DFT results

Compound  Space group  System  Functional  Remark  Result
amorphous Nb2O5  -  reaction Nb-O + H2O → Nb-OH + H-O of one molecule with one Nb-O bond, at one 1.91 Å bond picked as typical, with the attacked Nb bonded to 5 O, and the leaving O to 2 Nb at an angle of 151° to the bond  PBE0-D3(BJ) on r²SCAN+rVV10 geometries  barely checked against measurements; a learned potential made the glass; other bonds change too; probably about 0.2 eV too low, to judge by coupled cluster on molecules; the search is unsure in glasses with a metal; includes the molecule's move from another atom, where it may react more easily; the attacked bond doesn't fully break  activation barrier (from the molecule's lowest state beside the bond) 1.59 eV
CH2C(C)C(CH2)CH2* + O* -> CH2C(C)C(CH)CH2* + OH* on Ru (10-15)  -  -  optB88-vdW//rev-vdW-DF2  not checked against measurements  reaction energy (each species adsorbed separately) 0.22 eV
formation of NH3 and InFCl2(H2O) from HF and InCl2(NH2)(H2O) in aqueous solution  -  non-ionized species at 1 mol·L⁻¹ in pure water, solvent not modeled explicitly  r²SCAN-D4/SMD//B3LYP-D4  checked against only a few measurements; the continuum hydrates HF too weakly  Gibbs energy of reaction at 25 °C 6.9 kJ/mol
gaseous Ge(OEt)  -  name: ethoxogermanium  binary-encounter-Bethe (BEB) theory on Hartree-Fock orbitals with an ωB97M-V threshold  not checked against measurements  electron-impact ionization rate coefficient (Maxwellian electrons, kT = 2 eV) 9.6e-16 m³/s; electron-impact ionization rate coefficient (Maxwellian electrons, kT = 3 eV) 4.5e-15 m³/s; electron-impact ionization rate coefficient (Maxwellian electrons, kT = 5 eV) 2e-14 m³/s; electron-impact ionization rate coefficient (Maxwellian electrons, kT = 10 eV) 8.3e-14 m³/s
intermediate in the gas-phase ligand metathesis Al(CH3)3 + AlH3 → AlH(CH3)2 + AlH2(CH3)  -  singlet, both breaking and forming bonds present  r²SCAN-D4//ωB97X-D3(BJ)  not checked against measurements  enthalpy at 298 K relative to the separated reactants -130.6 kJ/mol
CN adsorbed on the Al/Sc-terminated Al3Sc(111) surface  -  -  rev-vdW-DF2  this method missed its lab check; the surface itself rearranges  formation energy (against CH4(g), NH3(g) and H2(g)) 1.83 eV
process e⁻ + As(SiH3)2 → As(SiH3) + SiH3⁻ (dissociative attachment, gas phase)  -  -  ωB97M-V//ωB97X-D3(BJ)  not checked against measurements  thermochemical threshold energy at 0 K 1.24 eV
hole-induced peroxide defect (self-trapped holes, net charge +2) in amorphous In-Ga-Zn oxide of atomic ratio In:Ga:Zn = 1:4:1  -  on atoms within a few Å of an O site at the VBM, initially bonded to Ga (1.82 Å), Ga (1.91 Å) and In (2.10 Å)  HSE06 (relaxed in HSE06)  a learned potential made the glass; not checked against measurements, and a related check on crystals missed; one site in one model; includes a lasting rearrangement of the glass  effective correlation energy U -0.97 eV
a-SiO2 slab with 4.1 surface OH per nm²  -  reaction O-H* + MoO2Br2 → O-MoO2Br* + HBr at a full inhibitor layer of (dimethylamino)trimethylsilane (bound by SiMe3(NMe2) + H* → SiC3H9* + C2H7N; 2.8 per nm²), less one molecule per cell,, surface cell area 1.45 nm², p = 10 Pa  transition-state theory on ωB97M-V//r²SCAN+rVV10  not checked against measurements; one patch of a glass that a learned potential made; the slab has a lower form; with estimated vibrations  log10 of the net rate per site in s⁻¹, ignoring competing reactions (250 °C) -3.3; log10 of the net rate per site in s⁻¹, ignoring competing reactions (400 °C) -2.7; log10 of the net rate per site in s⁻¹, ignoring competing reactions (550 °C) -2.3
reaction Ti(N(CH3)2)2Cl2(g) + 6 SiH3Cl(g) → TiSi2(s) + 2 CH3NCH2(g) + 4 SiCl2(g) + 10 H2(g)  -  -  optB88-vdW//rev-vdW-DF2  this method missed its lab check, putting depositions too far uphill  electronic reaction energy 8.38 eV; reaction free energy with each gas at 1 bar (200 °C) 2.24 eV; reaction free energy with each gas at 1 bar (300 °C) 1.13 eV; reaction free energy with each gas at 1 bar (400 °C) 0.02 eV
Si(111):H (1 H per top Si) after H → F exchange at 5.2 sites/nm²  -  recoil ejection of SiF from the surface, SiF with 3 Si-Si bonds to the surface given 7.459 eV of translational energy straight out along the normal, its Si starting 1.62 Å under the highest atom, single run in a 1.15 nm² cell at 0 K  r²SCAN molecular dynamics  -  greatest force pulling the SiF back 4.79 eV/Å; rise of the SiF at the greatest force 1.11 Å; angle of its flight from the normal (as the SiF comes clear) 1 degrees; kinetic energy of its lateral motion (as the SiF comes clear) 0.00 eV; kinetic energy of its rotation and vibration (as the SiF comes clear) 0.00 eV; kinetic energy of the slab (as the SiF comes clear) 0.96 eV
fcc Ni  -  substitutional titanium  PBEsol  the same calculation in RPBE missed its lab check  relaxation volume 3.5 Å³; slope of the formation energy with tensile biaxial strain in the (111) plane -70 meV/%; slope of the formation energy with tensile strain under uniaxial stress along [100] -14 meV/%
formation of [Ge(C4H4O6)(OH)3(H2O)]⁻ and H2O from [Ge(OH)5]⁻ and C4H6O6 in aqueous media  -  ligand, in any protonation state: L-tartrate  LC-ωPBE-D3(BJ)/SMD//B3LYP-D4 with no outer waters  not checked against measurements, and ωB97M-V/SMD's mean absolute error on binding constants is 8.1 log units  log10 of the equilibrium constant at 25 °C 9.1
F-covered bixbyite In2O3(111) with 3.4 F atoms per nm²  -  reaction InCl3* → In vacancy + InCl3(g) at a top In atom (originally bonded to 3 O and 3 F), A = 1.78 nm² per surface cell  ωB97M-V//r²SCAN+rVV10  not checked against measurements; a state may be metastable  desorption energy of the etch product 5.88 eV
amorphous GaZnO_x (Ga/Zn = 5/1)  -  metal with a share of the trapped electrons at interstitial H (charge -1; with two electrons trapped on metals)  HSE06 ΔSCF on r²SCAN geometries  not checked against measurements; a learned potential made the glass; some sites may ionize in a larger cell; some sites include a lasting rearrangement of the glass; most sites are probably less stable than at charge +1  scatter (1σ) of the core-level Ga 2p binding-energy shift (over 12 sites where that is Ga) 0.34 eV
4H-SiC  P63mc  Ni on Si's site, 4H polytype, charge -2, spin 1, on the hexagonal site of Si, about C3v symmetry, nucleus: C with 4 Si at 1.87 to 1.91 Å, 4.74 Å from the atom with the most spin, mean of 3 alike  DD-PBE0 on HSE06 geometries  -  isotropic ¹³C hyperfine coupling a 0.75 MHz; axial ¹³C hyperfine coupling b (A∥ = a + 2b) 0.27 MHz; net spin on the atom (in its Voronoi cell) 0.002 electrons
α-Ti  -  H_i migration, path: the lowest for long-range travel  PBEsol  a rival form or path lies close; this method missed its lab check  lowest principal value of the saddle's elastic dipole less the ground state's orientation average (positive if it expands the crystal) -0.4 eV; middle principal value of the saddle's elastic dipole less the ground state's orientation average (positive if it expands the crystal) 1.5 eV; highest principal value of the saddle's elastic dipole less the ground state's orientation average (positive if it expands the crystal) 3.1 eV
gaseous SiEt3Cl  -  name: chlorotriethylsilane  ωB97M-V without VV10//ωB97X-D3(BJ)  -  dipole moment 2.16 D
polar orthorhombic (Pca21) Hf0.5Zr0.5O2 with La on 6.25% of the cation sites and compensating vacancies on 1.56% of the O sites  -  clamped to the polar phase's (001) plane at -1% biaxial strain, in its own lowest orientation, one quasi-random Hf15Zr15La2O63 cell  PBEsol  not checked against measurements  energy relative to the polar Pca21 film 0.0 meV per formula unit
gaseous Bi(vinyl)  -  name: vinylbismuth  ωB97M-V//ωB97X-D3(BJ)  -  change in the cation's energy on relaxing from the neutral's geometry -0.04 eV; change in the anion's energy on relaxing from the neutral's geometry -0.04 eV
auricupride (Cu3Au)  -  -  PBEsol + Boltzmann transport with electron-phonon scattering  the same calculation in r2SCAN missed its lab check  phonon-limited resistivity at 295 K 3.13 μΩ cm; electron mean free path at 295 K, as ρλ over the phonon-limited resistivity 30.4 nm
TiO2 in the rutile structure with Al on 2 of the Ti sites and Cl on 2 of the O sites in 8 formula units  -  lowest-energy config. found, zero-stress cell, s.g. Cm, ideal-rutile axes a ≤ b, monodomain, const. strain, 0 K  PBEsol  the same calculation in r2SCAN+rVV10 missed its lab check; the cell is polar, so this may be a frozen ferroelectric's response; undoped rutile TiO2 comes out much too soft  mean static permittivity 33.8; static permittivity along a 28.2; static permittivity along b 28.2; static permittivity along c 44.9
reaction Al(hfac)* → Al* + hfac* on Rh(211)  -  hfac: hexafluoroacetylacetonate  harmonic transition-state theory on RPBE//rev-vdW-DF2  a much lower path may exist  log10 of the forward rate constant in s⁻¹ (200 °C) -3.3; log10 of the forward rate constant in s⁻¹ (300 °C) -0.3; log10 of the forward rate constant in s⁻¹ (400 °C) 1.9; log10 of the backward rate constant in s⁻¹ (300 °C, per site at unit coverages) 12.8
reaction CH2=CF(g) → CH2C(g) + F(g)  -  parent molecule: 1-fluorovinyl radical  B2GP-PLYP-D3(BJ)//ωB97X-D3(BJ)  not checked against measurements  bond dissociation energy at 0 K 3.90 eV
ordered Sc0.125Al0.875N  Cm, No. 8  tantalum replacing scandium, ordered alloy  G0W0 from r²SCAN + r²SCAN relaxation energies  spin-orbit coupling matters here, and is left out; less sure for a partly filled d or f shell; the host's gap may be too narrow; not converged with the cell's size; not checked against measurements  transition level above valence band (+2/+1) 3.90 eV
gas-phase reaction La(NiPr2)3 → La(NiPr2)2 + NiPr2  -  -  a collision-limit estimate on PBE0-D3(BJ)  not checked against measurements  log10 of an upper bound on the high-pressure rate constant in s⁻¹ (200 °C) -17.1; log10 of an upper bound on the high-pressure rate constant in s⁻¹ (300 °C) -10.5; log10 of an upper bound on the high-pressure rate constant in s⁻¹ (400 °C) -5.9
Y-substituted anatase TiO2 with 2 Y on the Ti sublattice and 1 vacancy on the O sublattice per 12 f.u.  -  lowest-energy arrangement identified, zero stress, space group P1, ideal anatase setting with a ≤ b, monodomain, clamped (constant-strain) response at 0 K  PBEsol  the same calculation in r2SCAN+rVV10 missed its lab check; the cell is polar, so this may be a frozen ferroelectric's response  mean static permittivity 33.8; static permittivity along a 50.1; static permittivity along b 28.0; static permittivity along c 23.2
α-Al2O3  -  aluminum-site vacancy, charge -2, spin 1/2, about C1 symmetry, nucleus: O with 3 Al at 1.77 to 1.84 Å, 2.7 Å from the atom with the most spin  HSE06  -  net p spin on the atom (in its PAW sphere) 0.022 electrons
borophosphosilicate glass (Si28B6P4O75, B:P:Si = 3:2:14)  -  one H2 molecule, lowest-energy solute site in one amorphous cell, centred 3.09 Å from the nearest atom of the solute-free host, minimum solute–host separation r(H–O) = 2.74 Å  r²SCAN+rVV10  not checked against measurements; the glass is a bond-switching model  solution energy (from the free gas, negative if bound) -0.13 eV; zero-point correction to the solution energy 0.06 eV
GaN (P63mc) with Mg on 2.78% of the Ga sites (1.2×10²¹ cm⁻³)  -  periodic array of neutral dopants, at the undoped r2SCAN lattice, no spin-orbit coupling  LAK on r²SCAN geometries  the same calculation in HSE06 missed its lab check  computed change in the band gap (undoped host with as many holes in jellium) 0.027 eV; rise of the absorption edge (undoped host with as many holes in jellium) 0.298 eV; optical effective mass (undoped host with as many holes in jellium) 1.47 m_e; unscreened plasma energy (undoped host with as many holes in jellium) 1.07 eV
the reaction SiHCl* → SiH* + Cl* on Si-terminated TaSi2(10-12)  -  -  harmonic transition-state theory on RPBE//rev-vdW-DF2  -  log10 of the forward rate constant in s⁻¹ (200 °C) 5.0; log10 of the forward rate constant in s⁻¹ (300 °C) 6.4; log10 of the forward rate constant in s⁻¹ (400 °C) 7.4; log10 of the backward rate constant in s⁻¹ (300 °C, per site at unit coverages) 4.3
amorphous indium gallium zinc oxide with an atomic ratio of In:Ga:Zn = 1:3:6  -  Zn atom (bonded to 4 O; 2.69 Å from the defect) at interstitial H (charge +1; as a hydroxyl; nearest metals Zn at 2.4 Å, Zn at 2.5 Å, Zn at 2.7 Å, Ga at 2.9 Å and In at 2.9 Å)  r2SCAN  not checked against measurements; a learned potential made the glass; without the cell's charged background, about 0.2 eV higher per unit of positive charge; with the core hole its sign may differ  initial-state Zn 1s binding-energy shift (relative to its element's mean in the defect-free film) -0.62 eV; initial-state Zn 1s binding-energy shift (relative to the same atom without the defect) 0.29 eV